DFT results

ordered Sn0.5Si0.5O2 (P6_3) was studied in rigid-ion Morse (force field) (remark: doubtful), where its volume equals 22.5 Å³/atom.